Relaxed structures from a DFT study of these cases:
- an S vacancy with added F near the interface of h-BN on monolayer MoS2
- an S vacancy near the interface of h-BN on monolayer MoS2

They can include metastable forms and reference structures, such as a clean host or a free molecule. Learned potentials proposed many of the starting structures, and made any amorphous part.

A periodic cell (B126Mo26N126S51, charge -1, net moment 1 μB), relaxed in r2SCAN+rVV10:
329
Lattice="11.4384 0 0 0 19.8119 0 0 0 16.3476" pbc="T T T"
S 5.216 5.051 1.542
S 2.112 5.813 1.517
S 10.474 6.575 1.505
S 7.406 7.334 1.503
S 4.322 8.114 1.498
S 1.239 8.883 1.489
S 9.598 9.646 1.485
S 6.523 10.412 1.487
S 3.442 11.183 1.485
S 0.361 11.95 1.484
S 8.72 12.717 1.489
S 5.645 13.484 1.493
S 2.566 14.25 1.494
S 10.92 15.029 1.503
S 7.85 15.801 1.521
S 4.778 16.553 1.515
S 1.683 17.311 1.525
S 3.89 19.586 1.544
S 0.752 0.549 1.563
S 6.148 2.029 1.569
S 2.999 2.784 1.556
S 11.309 3.473 1.558
S 8.297 4.211 1.556
S 10.039 18.159 1.574
S 7.02 18.9 1.578
Mo 10.916 8.377 3.043
Mo 7.842 9.136 3.042
Mo 4.76 9.907 3.04
Mo 1.679 10.672 3.037
Mo 10.039 11.433 3.037
Mo 6.961 12.197 3.04
Mo 3.882 12.964 3.041
Mo 0.801 13.731 3.043
Mo 4.335 1.535 3.112
Mo 1.235 2.285 3.126
Mo 9.588 2.969 3.145
Mo 6.534 3.797 3.122
Mo 3.442 4.571 3.091
Mo 0.347 5.318 3.075
Mo 8.726 6.072 3.069
Mo 5.644 6.855 3.065
Mo 2.555 7.615 3.052
Mo 9.163 14.494 3.054
Mo 6.086 15.258 3.059
Mo 3.011 16.022 3.061
Mo 11.365 16.794 3.082
Mo 8.293 17.566 3.103
Mo 5.217 18.315 3.094
Mo 2.127 19.072 3.099
Mo 10.509 0.061 3.192
Mo 7.413 0.82 3.197
S 5.201 5.099 4.646
S 2.107 5.852 4.625
S 10.477 6.608 4.611
S 7.41 7.367 4.61
S 4.317 8.139 4.604
S 1.235 8.898 4.596
S 9.599 9.654 4.593
S 6.522 10.415 4.592
S 3.439 11.182 4.591
S 0.36 11.943 4.59
S 8.721 12.7 4.595
S 5.641 13.465 4.598
S 2.564 14.229 4.599
S 10.926 14.991 4.61
S 7.844 15.753 4.621
S 4.766 16.517 4.623
S 1.693 17.276 4.629
S 0.833 0.509 4.704
S 9.167 1.265 4.733
S 6.068 2.044 4.71
S 3.008 2.808 4.663
S 11.338 3.564 4.668
S 8.309 4.312 4.665
S 10.054 18.038 4.675
S 6.963 18.8 4.682
S 3.892 19.562 4.652
N 9.004 6.75 7.945
B 9.277 8.165 7.916
B 6.825 8.636 7.945
N 10.639 8.636 7.913
N 8.187 9.109 7.909
B 1.924 9.58 7.945
N 5.736 9.58 7.944
N 3.285 10.052 7.945
B 10.911 10.053 7.909
N 0.835 10.524 7.918
B 8.46 10.525 7.909
B 6.009 10.996 7.922
N 9.822 10.997 7.912
B 3.557 11.468 7.919
N 7.371 11.469 7.924
B 1.106 11.941 7.926
N 4.92 11.94 7.918
N 2.468 12.412 7.919
B 5.193 13.356 7.934
B 2.74 13.828 7.933
N 4.103 14.299 7.934
B 5.192 0.147 7.986
N 9.004 0.146 8.039
B 2.741 0.62 7.985
N 6.554 0.618 8.007
B 0.29 1.09 8.006
N 4.103 1.092 7.993
N 1.652 1.563 8.007
B 9.277 1.561 8.007
B 6.826 2.034 8.013
N 10.639 2.034 8.005
B 4.375 2.507 8.029
N 8.187 2.506 8.006
B 1.925 2.978 8.029
N 5.737 2.979 8.04
B 10.912 3.448 7.999
N 0.836 3.921 8.027
B 8.46 3.921 7.995
B 6.008 4.393 8.042
N 9.822 4.392 7.985
N 7.37 4.865 8.013
B 1.108 5.335 8.024
B 10.095 5.806 7.966
N 0.018 6.278 7.984
B 7.642 6.279 7.98
B 5.191 6.75 8.033
B 2.741 7.222 8.026
N 6.552 7.223 7.992
B 0.291 7.693 7.956
N 4.102 7.694 8.028
N 1.652 8.165 7.982
B 4.374 9.108 7.97
B 10.094 12.413 7.952
N 0.017 12.885 7.959
B 7.644 12.884 7.96
N 9.005 13.356 7.993
N 6.555 13.827 7.972
B 0.289 14.3 7.99
N 1.651 14.771 7.969
B 9.277 14.771 8.036
B 6.828 15.242 8.007
N 10.639 15.242 8.046
B 4.376 15.714 7.954
B 1.923 16.186 7.977
N 5.738 16.185 7.991
N 3.285 16.657 7.956
N 0.833 17.129 8.017
B 6.01 17.6 8.001
B 3.558 18.073 7.961
N 7.371 18.071 8.047
B 1.106 18.544 8
N 4.92 18.543 7.973
N 2.468 19.016 7.971
B 10.093 19.014 8.046
N 0.016 19.487 8.022
B 7.643 19.486 8.028
N 3.286 3.45 8.058
B 3.558 4.864 8.068
N 4.919 5.337 8.072
N 2.469 5.808 8.061
N 8.188 15.713 8.059
B 10.91 16.657 8.05
B 8.46 17.128 8.065
N 9.821 17.599 8.08
N 5.191 6.751 11.249
N 2.74 7.223 11.242
B 6.553 7.222 11.245
N 0.289 7.694 11.238
B 4.102 7.694 11.239
B 1.651 8.166 11.233
N 9.276 8.166 11.235
N 6.825 8.638 11.231
B 10.638 8.637 11.231
N 4.374 9.11 11.227
B 8.187 9.109 11.228
N 1.923 9.581 11.223
B 5.736 9.581 11.225
B 3.285 10.053 11.222
N 10.91 10.053 11.222
B 0.834 10.524 11.221
N 8.459 10.524 11.221
N 6.008 10.996 11.22
B 9.821 10.996 11.221
N 3.557 11.468 11.22
B 7.37 11.468 11.222
N 1.106 11.939 11.22
B 4.919 11.94 11.222
B 2.468 12.411 11.223
N 10.093 12.411 11.223
B 0.017 12.883 11.226
N 7.642 12.883 11.226
N 5.191 13.355 11.228
B 9.004 13.355 11.23
N 2.74 13.826 11.231
B 6.553 13.827 11.234
N 0.289 14.298 11.236
B 4.101 14.298 11.236
B 1.65 14.77 11.241
N 9.276 14.77 11.244
N 6.825 15.242 11.248
B 10.638 15.242 11.249
N 5.191 0.146 11.293
B 9.004 0.147 11.3
N 2.74 0.618 11.291
B 6.553 0.618 11.298
N 0.289 1.09 11.298
B 4.101 1.09 11.292
B 1.65 1.562 11.293
N 9.276 1.562 11.305
N 6.825 2.033 11.299
B 10.638 2.034 11.298
N 4.374 2.505 11.29
B 8.187 2.505 11.298
N 1.923 2.977 11.287
B 5.736 2.977 11.289
B 3.284 3.449 11.282
N 10.91 3.449 11.289
B 0.833 3.92 11.28
N 8.459 3.92 11.287
N 6.008 4.392 11.278
B 9.821 4.392 11.28
N 3.557 4.864 11.269
B 7.37 4.864 11.274
N 1.105 5.336 11.264
B 4.919 5.335 11.265
B 2.467 5.807 11.258
N 10.093 5.807 11.262
B 0.016 6.279 11.254
N 7.642 6.279 11.257
B 9.004 6.75 11.251
N 4.374 15.713 11.251
B 8.187 15.713 11.256
N 1.923 16.185 11.255
B 5.736 16.185 11.259
B 3.284 16.657 11.261
N 10.91 16.657 11.266
B 0.833 17.128 11.268
N 8.459 17.128 11.274
N 6.008 17.6 11.276
B 9.821 17.6 11.279
N 3.557 18.072 11.276
B 7.37 18.072 11.284
N 1.106 18.544 11.283
B 4.918 18.544 11.283
B 2.467 19.015 11.284
N 10.093 19.015 11.294
B 0.016 19.487 11.293
N 7.642 19.487 11.298
N 2.466 5.806 14.448
B 2.737 7.22 14.449
N 4.099 7.693 14.439
B 9.274 14.771 14.443
N 10.635 15.242 14.44
N 8.185 15.713 14.45
B 1.922 2.977 14.55
N 3.283 3.449 14.512
N 0.832 3.92 14.541
B 6.005 4.392 14.523
B 3.555 4.863 14.471
N 7.367 4.864 14.546
B 1.105 5.334 14.502
N 4.916 5.335 14.463
N 0.015 6.278 14.515
B 7.639 6.278 14.532
B 5.188 6.749 14.461
N 9.001 6.75 14.549
N 6.549 7.222 14.491
B 0.287 7.692 14.509
N 1.648 8.164 14.472
B 9.274 8.165 14.546
B 6.821 8.636 14.511
N 10.636 8.636 14.538
B 4.371 9.107 14.476
N 8.183 9.109 14.54
B 1.92 9.579 14.495
N 5.732 9.58 14.498
N 3.282 10.051 14.491
B 10.908 10.052 14.529
N 0.831 10.524 14.515
B 8.457 10.524 14.528
B 6.005 10.995 14.515
N 9.819 10.997 14.522
B 3.554 11.466 14.517
N 7.367 11.468 14.512
B 1.103 11.94 14.51
N 4.916 11.938 14.519
N 2.465 12.411 14.52
B 10.091 12.412 14.486
N 0.014 12.884 14.481
B 7.641 12.883 14.485
B 5.189 13.354 14.517
N 9.002 13.355 14.455
B 2.737 13.827 14.523
N 6.551 13.826 14.485
B 0.285 14.299 14.473
N 4.099 14.297 14.529
N 1.647 14.77 14.5
B 6.824 15.242 14.485
B 4.372 15.713 14.541
B 1.919 16.185 14.527
N 5.734 16.184 14.522
B 10.907 16.657 14.482
N 0.83 17.128 14.516
B 8.457 17.128 14.496
N 9.818 17.599 14.499
N 7.368 18.07 14.542
B 5.189 0.146 14.6
N 9.001 0.145 14.61
B 2.738 0.619 14.596
N 6.55 0.618 14.601
B 0.287 1.089 14.601
N 4.1 1.091 14.59
N 1.649 1.562 14.585
B 9.274 1.561 14.625
B 6.822 2.034 14.599
N 10.636 2.033 14.615
B 4.372 2.506 14.555
N 8.184 2.505 14.617
N 5.733 2.978 14.554
B 10.909 3.448 14.589
B 8.456 3.92 14.593
N 9.819 4.392 14.586
B 10.091 5.807 14.556
N 3.282 16.656 14.558
B 6.007 17.599 14.554
B 3.554 18.071 14.586
B 1.103 18.543 14.565
N 4.917 18.542 14.591
N 2.465 19.015 14.594
B 10.09 19.014 14.567
N 0.013 19.486 14.576
B 7.64 19.485 14.592

A periodic cell (B126Mo26N126S51, charge -2, net moment 2 μB), relaxed in r2SCAN+rVV10:
329
Lattice="11.4384 0 0 0 19.8119 0 0 0 16.3476" pbc="T T T"
S 2.889 2.078 1.548
S 5.091 4.346 1.538
S 1.99 5.104 1.52
S 10.35 5.862 1.522
S 7.277 6.623 1.511
S 4.191 7.399 1.503
S 1.106 8.166 1.498
S 9.468 8.929 1.496
S 6.391 9.694 1.493
S 3.308 10.466 1.49
S 0.225 11.235 1.491
S 8.589 11.996 1.494
S 5.514 12.763 1.496
S 2.431 13.534 1.496
S 10.783 14.305 1.504
S 7.717 15.068 1.522
S 4.647 15.83 1.513
S 1.549 16.594 1.524
S 3.766 18.874 1.539
S 6.044 1.308 1.57
S 11.19 2.78 1.565
S 8.185 3.518 1.563
S 9.893 17.421 1.558
S 6.898 18.161 1.561
S 0.611 19.642 1.567
Mo 4.627 9.193 3.047
Mo 1.546 9.958 3.044
Mo 9.905 10.718 3.045
Mo 6.829 11.479 3.046
Mo 3.749 12.247 3.045
Mo 0.667 13.014 3.046
Mo 4.221 0.826 3.104
Mo 1.127 1.58 3.115
Mo 6.41 3.097 3.114
Mo 3.324 3.864 3.088
Mo 0.237 4.61 3.087
Mo 8.595 5.369 3.084
Mo 5.514 6.144 3.07
Mo 2.429 6.904 3.059
Mo 10.787 7.664 3.056
Mo 7.709 8.425 3.051
Mo 9.029 13.769 3.057
Mo 5.954 14.534 3.061
Mo 2.877 15.304 3.059
Mo 11.227 16.07 3.078
Mo 8.159 16.829 3.101
Mo 5.091 17.593 3.087
Mo 1.999 18.358 3.092
Mo 7.301 0.063 3.19
Mo 9.483 2.325 3.189
Mo 10.356 19.118 3.188
S 5.077 4.384 4.644
S 1.996 5.139 4.631
S 10.355 5.895 4.623
S 7.275 6.658 4.62
S 4.188 7.422 4.612
S 1.106 8.183 4.605
S 9.467 8.941 4.603
S 6.389 9.701 4.6
S 3.306 10.469 4.598
S 0.226 11.232 4.596
S 8.588 11.984 4.602
S 5.509 12.749 4.602
S 2.43 13.519 4.601
S 10.791 14.274 4.611
S 7.71 15.025 4.624
S 4.635 15.802 4.619
S 1.56 16.565 4.622
S 3.767 18.852 4.64
S 9.048 0.564 4.725
S 5.955 1.339 4.691
S 2.898 2.094 4.654
S 11.264 2.859 4.685
S 8.155 3.628 4.684
S 9.919 17.303 4.676
S 6.831 18.07 4.68
S 0.709 19.617 4.686
N 9.042 6.97 7.945
B 9.315 8.385 7.939
N 8.225 9.329 7.946
B 10.95 10.272 7.948
B 8.497 10.744 7.928
N 9.86 11.216 7.921
N 7.407 11.688 7.939
B 10.132 12.632 7.917
N 0.056 13.103 7.935
B 7.68 13.104 7.926
N 9.042 13.576 7.917
N 6.591 14.047 7.944
B 0.327 14.52 7.942
N 1.689 14.99 7.948
B 4.413 15.935 7.949
B 5.231 0.367 8.006
B 2.778 0.839 7.981
B 0.326 1.31 8.036
N 4.141 1.31 7.98
N 1.688 1.782 7.995
B 6.865 2.252 8.024
B 4.413 2.724 7.966
N 8.226 2.724 8.044
B 1.961 3.196 7.968
N 5.775 3.196 7.985
N 3.324 3.669 7.957
B 10.948 3.666 7.993
N 0.872 4.14 7.976
B 8.498 4.138 7.988
B 6.047 4.611 7.972
N 9.859 4.611 7.977
B 3.596 5.084 7.971
N 7.408 5.083 7.974
B 1.145 5.555 7.971
N 4.958 5.557 7.983
N 2.507 6.028 7.991
B 10.132 6.025 7.951
N 0.056 6.499 7.967
B 7.68 6.498 7.958
B 5.229 6.971 7.999
B 2.779 7.442 8.016
N 6.591 7.443 7.986
B 0.329 7.913 7.975
N 4.141 7.915 8.037
N 1.69 8.386 8.02
B 6.863 8.858 7.977
N 10.677 8.857 7.954
B 4.412 9.329 8.033
B 1.962 9.8 8.018
N 5.773 9.802 8.013
N 3.323 10.273 8.044
N 0.873 10.743 7.986
B 6.045 11.216 7.979
B 3.595 11.687 8.007
B 1.145 12.159 7.965
N 4.956 12.159 7.992
N 2.506 12.63 7.985
B 5.229 13.575 7.956
B 2.778 14.047 7.954
N 4.14 14.518 7.952
B 9.315 14.992 7.952
B 6.864 15.463 7.962
N 10.677 15.463 7.968
N 8.226 15.935 7.991
B 1.961 16.407 7.956
N 5.775 16.406 7.976
N 3.323 16.878 7.955
B 10.948 16.879 8.009
N 0.871 17.35 8.001
B 8.499 17.35 8.044
B 6.049 17.821 8.008
B 3.596 18.294 7.971
B 1.143 18.765 8.015
N 4.959 18.764 8
N 2.506 19.236 7.992
N 9.043 0.366 8.126
N 6.593 0.837 8.056
B 9.314 1.78 8.072
N 10.676 2.253 8.051
N 9.86 17.821 8.075
N 7.41 18.292 8.071
B 10.131 19.236 8.092
N 0.054 19.707 8.071
B 7.682 19.707 8.085
N 5.23 6.969 11.247
B 9.043 6.969 11.249
N 2.779 7.441 11.243
B 6.592 7.441 11.245
N 0.327 7.913 11.24
B 4.141 7.912 11.24
B 1.689 8.384 11.237
N 9.315 8.384 11.238
N 6.864 8.856 11.236
B 10.677 8.856 11.235
N 4.413 9.328 11.233
B 8.226 9.328 11.234
N 1.962 9.8 11.231
B 5.775 9.8 11.232
B 3.324 10.271 11.23
N 10.949 10.271 11.23
B 0.872 10.743 11.23
N 8.498 10.743 11.23
N 6.047 11.215 11.23
B 9.86 11.215 11.23
N 3.596 11.687 11.229
B 7.409 11.687 11.231
N 1.145 12.158 11.23
B 4.958 12.159 11.231
B 2.507 12.63 11.232
N 10.132 12.63 11.233
B 0.056 13.102 11.235
N 7.681 13.102 11.235
N 5.23 13.574 11.237
B 9.043 13.574 11.239
N 2.779 14.045 11.239
B 6.592 14.046 11.241
N 0.328 14.517 11.244
B 4.141 14.518 11.243
B 1.69 14.989 11.247
N 9.315 14.988 11.25
N 5.229 0.365 11.285
B 9.043 0.365 11.293
N 2.779 0.837 11.282
B 6.591 0.837 11.29
N 0.328 1.309 11.288
B 4.14 1.308 11.282
B 1.689 1.78 11.283
N 9.315 1.781 11.294
N 6.864 2.252 11.288
B 10.677 2.252 11.288
N 4.413 2.724 11.279
B 8.226 2.724 11.287
N 1.962 3.196 11.276
B 5.775 3.195 11.279
B 3.323 3.667 11.273
N 10.949 3.668 11.279
B 0.872 4.139 11.271
N 8.498 4.139 11.277
N 6.047 4.611 11.269
B 9.86 4.61 11.271
N 3.596 5.082 11.262
B 7.409 5.082 11.266
N 1.145 5.554 11.259
B 4.958 5.554 11.259
B 2.506 6.026 11.254
N 10.132 6.026 11.257
B 0.055 6.497 11.252
N 7.681 6.498 11.253
N 6.864 15.46 11.253
B 10.677 15.461 11.254
N 4.413 15.932 11.254
B 8.226 15.932 11.259
N 1.962 16.404 11.258
B 5.774 16.404 11.261
B 3.323 16.876 11.262
N 10.949 16.875 11.268
B 0.872 17.347 11.269
N 8.498 17.347 11.275
N 6.047 17.819 11.275
B 9.86 17.819 11.279
N 3.596 18.29 11.273
B 7.408 18.291 11.282
N 1.145 18.762 11.279
B 4.957 18.762 11.278
B 2.506 19.234 11.278
N 10.132 19.234 11.29
B 0.055 19.706 11.287
N 7.681 19.706 11.293
N 4.14 7.912 14.442
N 1.689 8.383 14.449
B 4.412 9.326 14.429
B 1.961 9.797 14.439
N 5.773 9.799 14.445
N 3.322 10.269 14.409
B 3.594 11.684 14.45
N 9.042 0.364 14.531
N 6.592 0.835 14.532
B 0.326 1.307 14.543
B 9.314 1.779 14.539
N 10.675 2.251 14.531
N 8.225 2.722 14.537
B 1.145 5.553 14.548
N 4.957 5.555 14.54
N 2.506 6.026 14.519
N 0.055 6.497 14.535
B 7.679 6.496 14.548
B 5.229 6.969 14.498
B 2.779 7.44 14.47
N 6.59 7.441 14.504
B 0.328 7.911 14.503
B 9.314 8.383 14.535
B 6.862 8.855 14.492
N 10.677 8.854 14.51
N 8.224 9.327 14.516
B 10.949 10.269 14.508
N 0.872 10.74 14.466
B 8.496 10.741 14.528
B 6.045 11.213 14.478
N 9.859 11.213 14.534
N 7.406 11.685 14.518
B 1.144 12.156 14.493
N 4.955 12.156 14.467
N 2.505 12.627 14.475
B 10.132 12.629 14.546
N 0.055 13.099 14.53
B 7.68 13.1 14.542
B 5.228 13.571 14.517
B 2.778 14.043 14.523
N 6.59 14.043 14.535
B 0.327 14.516 14.539
N 4.139 14.514 14.531
N 1.688 14.987 14.539
B 9.315 14.989 14.539
B 6.864 15.46 14.539
N 10.676 15.46 14.528
N 8.226 15.931 14.519
N 5.775 16.402 14.539
B 10.948 16.876 14.517
N 0.871 17.347 14.527
B 8.498 17.347 14.505
B 6.048 17.818 14.538
N 9.86 17.818 14.487
N 7.409 18.289 14.501
B 1.143 18.762 14.538
B 10.132 19.233 14.512
N 0.054 19.705 14.51
B 7.681 19.704 14.526
B 5.231 0.364 14.564
B 2.778 0.836 14.581
N 4.14 1.307 14.584
N 1.688 1.779 14.569
B 6.864 2.25 14.555
B 4.413 2.722 14.591
B 1.961 3.194 14.584
N 5.774 3.194 14.573
N 3.323 3.667 14.588
B 10.948 3.665 14.561
N 0.871 4.138 14.567
B 8.497 4.136 14.562
B 6.046 4.609 14.566
N 9.859 4.609 14.561
B 3.595 5.082 14.556
N 7.408 5.082 14.559
B 10.132 6.024 14.561
N 9.042 6.968 14.551
N 9.042 13.572 14.553
B 4.413 15.931 14.556
B 1.961 16.404 14.553
N 3.323 16.874 14.562
B 3.596 18.29 14.57
N 4.958 18.761 14.553
N 2.505 19.233 14.561

A periodic cell (B126Mo26N126S51, charge -1, net moment 1 μB), relaxed in r2SCAN+rVV10:
329
Lattice="11.4384 0 0 0 19.8119 0 0 0 16.3476" pbc="T T T"
S 5.13 4.431 1.544
S 2.029 5.191 1.521
S 10.391 5.954 1.51
S 7.32 6.711 1.509
S 4.236 7.488 1.505
S 1.153 8.259 1.495
S 9.513 9.024 1.492
S 6.439 9.788 1.492
S 3.358 10.56 1.489
S 0.275 11.331 1.488
S 8.638 12.096 1.492
S 5.564 12.861 1.495
S 2.482 13.628 1.496
S 10.834 14.404 1.503
S 7.767 15.175 1.52
S 4.695 15.929 1.514
S 1.599 16.686 1.524
S 3.805 18.966 1.542
S 6.062 1.413 1.568
S 2.916 2.167 1.556
S 11.229 2.855 1.559
S 8.213 3.594 1.557
S 9.954 17.531 1.571
S 6.935 18.278 1.576
S 0.669 19.739 1.562
Mo 10.831 7.755 3.049
Mo 7.757 8.514 3.048
Mo 4.675 9.284 3.046
Mo 1.594 10.051 3.042
Mo 9.954 10.813 3.041
Mo 6.879 11.575 3.044
Mo 3.8 12.342 3.044
Mo 0.717 13.111 3.046
Mo 4.25 0.916 3.111
Mo 1.153 1.663 3.125
Mo 9.505 2.349 3.146
Mo 6.449 3.177 3.123
Mo 3.358 3.95 3.093
Mo 0.265 4.695 3.078
Mo 8.642 5.45 3.073
Mo 5.558 6.231 3.071
Mo 2.47 6.991 3.059
Mo 9.079 13.872 3.055
Mo 6.004 14.635 3.059
Mo 2.927 15.399 3.06
Mo 11.279 16.169 3.08
Mo 8.209 16.942 3.1
Mo 5.132 17.693 3.092
Mo 2.042 18.45 3.096
Mo 7.327 0.2 3.195
Mo 10.425 19.247 3.191
S 5.116 4.474 4.649
S 2.024 5.226 4.629
S 10.394 5.984 4.616
S 7.325 6.742 4.615
S 4.231 7.512 4.611
S 1.149 8.275 4.602
S 9.514 9.034 4.598
S 6.439 9.793 4.598
S 3.355 10.562 4.596
S 0.274 11.326 4.595
S 8.638 12.083 4.599
S 5.56 12.846 4.601
S 2.48 13.611 4.601
S 10.84 14.371 4.611
S 7.761 15.131 4.62
S 4.683 15.896 4.622
S 1.607 16.653 4.627
S 3.807 18.941 4.649
S 9.082 0.643 4.731
S 5.982 1.425 4.709
S 2.925 2.186 4.663
S 11.257 2.941 4.669
S 8.224 3.691 4.667
S 9.968 17.411 4.673
S 6.878 18.177 4.679
S 0.751 19.697 4.702
N 9.03 6.942 7.943
B 9.302 8.357 7.937
N 8.212 9.301 7.936
B 10.937 10.244 7.942
B 8.484 10.716 7.918
N 9.847 11.187 7.91
N 7.394 11.66 7.924
B 10.119 12.604 7.912
N 0.043 13.075 7.928
B 7.667 13.076 7.92
B 5.216 13.547 7.945
N 9.03 13.548 7.917
B 2.765 14.018 7.945
N 6.578 14.019 7.938
B 0.314 14.491 7.944
N 4.127 14.49 7.943
N 1.676 14.962 7.946
B 5.218 0.338 8.011
B 2.765 0.81 7.983
B 0.313 1.281 8.032
N 4.128 1.281 7.979
N 1.675 1.753 7.99
B 6.851 2.224 8.022
N 10.662 2.224 8.039
B 4.4 2.696 7.971
N 8.212 2.696 8.033
B 1.948 3.168 7.971
N 5.762 3.168 7.985
N 3.311 3.641 7.964
B 10.935 3.639 7.99
N 0.859 4.112 7.975
B 8.485 4.11 7.984
B 6.034 4.583 7.978
N 9.846 4.583 7.972
B 3.583 5.056 7.984
N 7.395 5.055 7.97
B 1.132 5.527 7.979
N 4.944 5.528 7.993
N 2.494 6 8.003
B 10.119 5.998 7.954
N 0.043 6.471 7.971
B 7.667 6.471 7.959
B 5.216 6.943 8.006
B 2.766 7.414 8.024
N 6.578 7.415 7.984
B 0.316 7.886 7.979
N 4.127 7.887 8.04
N 1.677 8.357 8.022
B 6.85 8.83 7.971
N 10.665 8.829 7.951
B 4.399 9.301 8.027
B 1.949 9.772 8.012
N 5.76 9.773 7.999
N 3.31 10.244 8.031
N 0.86 10.715 7.976
B 6.033 11.188 7.963
B 3.582 11.659 7.991
B 1.132 12.131 7.955
N 4.943 12.131 7.972
N 2.493 12.602 7.968
B 9.302 14.964 7.962
B 6.852 15.435 7.97
N 10.664 15.435 7.977
B 4.4 15.906 7.953
N 8.213 15.906 8.003
B 1.948 16.378 7.963
N 5.763 16.377 7.983
N 3.31 16.849 7.96
B 10.935 16.85 8.022
N 0.858 17.321 8.009
B 6.036 17.792 8.02
B 3.583 18.265 7.98
B 1.13 18.736 8.021
N 4.946 18.735 8.007
N 2.493 19.207 7.994
N 9.029 0.338 8.118
N 6.579 0.809 8.054
B 9.301 1.752 8.064
B 8.486 17.321 8.058
N 9.847 17.792 8.085
N 7.396 18.263 8.08
B 10.118 19.207 8.095
N 0.041 19.679 8.068
B 7.669 19.678 8.088
N 5.217 6.941 11.246
B 9.03 6.941 11.247
N 2.766 7.413 11.242
B 6.579 7.413 11.243
N 0.314 7.885 11.238
B 4.127 7.885 11.239
B 1.676 8.357 11.235
N 9.302 8.357 11.235
N 6.851 8.828 11.233
B 10.664 8.828 11.232
N 4.4 9.3 11.23
B 8.212 9.3 11.231
N 1.948 9.772 11.228
B 5.761 9.772 11.229
B 3.31 10.244 11.228
N 10.936 10.244 11.226
B 0.859 10.715 11.227
N 8.485 10.715 11.226
N 6.034 11.187 11.227
B 9.847 11.187 11.227
N 3.583 11.659 11.227
B 7.395 11.659 11.228
N 1.131 12.131 11.228
B 4.944 12.131 11.229
B 2.493 12.602 11.23
N 10.119 12.602 11.23
B 0.042 13.074 11.233
N 7.668 13.074 11.233
N 5.217 13.546 11.235
B 9.03 13.546 11.237
N 2.766 14.017 11.238
B 6.578 14.018 11.24
N 0.315 14.489 11.243
B 4.127 14.489 11.242
B 1.676 14.961 11.246
N 9.302 14.96 11.249
N 5.216 0.338 11.29
B 9.029 0.338 11.296
N 2.766 0.809 11.286
B 6.578 0.809 11.293
N 0.315 1.281 11.291
B 4.127 1.281 11.287
B 1.676 1.753 11.286
N 9.302 1.753 11.297
N 6.851 2.224 11.291
B 10.664 2.224 11.291
N 4.4 2.696 11.283
B 8.213 2.696 11.29
N 1.949 3.168 11.279
B 5.761 3.168 11.282
B 3.31 3.639 11.275
N 10.936 3.64 11.28
B 0.859 4.111 11.273
N 8.485 4.111 11.278
N 6.034 4.583 11.27
B 9.847 4.583 11.272
N 3.583 5.054 11.263
B 7.396 5.054 11.267
N 1.131 5.526 11.259
B 4.944 5.526 11.26
B 2.493 5.998 11.254
N 10.119 5.998 11.256
B 0.042 6.47 11.251
N 7.668 6.47 11.252
N 6.851 15.432 11.253
B 10.664 15.433 11.254
N 4.399 15.904 11.255
B 8.212 15.904 11.26
N 1.949 16.376 11.26
B 5.761 16.376 11.262
B 3.31 16.848 11.264
N 10.936 16.847 11.269
B 0.859 17.319 11.271
N 8.485 17.319 11.277
N 6.033 17.791 11.278
B 9.847 17.791 11.281
N 3.582 18.262 11.276
B 7.395 18.263 11.285
N 1.132 18.734 11.282
B 4.944 18.734 11.282
B 2.493 19.206 11.282
N 10.119 19.206 11.293
B 0.042 19.678 11.29
N 7.668 19.678 11.296
N 4.126 7.883 14.437
N 1.676 8.354 14.441
B 4.398 9.297 14.431
B 1.948 9.768 14.439
N 3.309 10.24 14.418
N 9.028 0.335 14.543
N 6.578 0.806 14.545
N 10.662 2.222 14.548
B 3.582 5.053 14.547
B 1.131 5.524 14.539
N 4.943 5.526 14.534
N 2.493 5.997 14.508
N 0.042 6.468 14.526
B 7.666 6.468 14.543
B 5.215 6.94 14.49
N 9.028 6.94 14.546
B 2.765 7.411 14.459
N 6.576 7.412 14.501
B 0.315 7.882 14.492
B 9.301 8.354 14.529
B 6.848 8.826 14.492
N 10.663 8.825 14.506
N 8.21 9.298 14.519
N 5.759 9.769 14.453
B 10.935 10.24 14.507
N 0.859 10.711 14.471
B 8.483 10.713 14.531
B 6.031 11.184 14.487
N 9.846 11.184 14.538
B 3.581 11.655 14.461
N 7.393 11.656 14.526
B 1.131 12.127 14.498
N 4.942 12.127 14.482
N 2.492 12.598 14.488
B 10.118 12.6 14.543
N 0.041 13.071 14.531
B 7.666 13.071 14.54
B 5.215 13.542 14.523
N 9.028 13.543 14.547
B 2.764 14.014 14.528
N 6.577 14.015 14.535
B 0.313 14.487 14.533
N 4.126 14.486 14.537
N 1.675 14.958 14.539
B 9.301 14.96 14.525
B 6.851 15.431 14.528
N 10.663 15.431 14.516
N 8.212 15.902 14.505
B 1.947 16.374 14.548
N 5.761 16.373 14.533
B 10.934 16.847 14.508
N 0.858 17.318 14.524
B 8.485 17.318 14.496
B 6.034 17.789 14.532
N 9.845 17.789 14.484
N 7.395 18.26 14.501
B 1.13 18.733 14.54
B 10.118 19.204 14.516
N 0.04 19.676 14.521
B 7.667 19.675 14.531
B 5.216 0.335 14.569
B 2.764 0.807 14.588
B 0.312 1.278 14.554
N 4.127 1.278 14.595
B 9.3 1.75 14.551
N 1.674 1.75 14.583
B 6.85 2.221 14.564
B 4.399 2.694 14.595
N 8.211 2.693 14.552
B 1.947 3.166 14.588
N 5.761 3.165 14.58
N 3.309 3.638 14.59
B 10.934 3.636 14.567
N 0.858 4.109 14.571
B 8.483 4.108 14.567
B 6.032 4.581 14.565
N 9.845 4.58 14.568
N 7.394 5.053 14.562
B 10.118 5.996 14.555
B 4.399 15.902 14.551
N 3.309 16.845 14.56
B 3.582 18.261 14.568
N 4.944 18.731 14.556
N 2.492 19.204 14.568
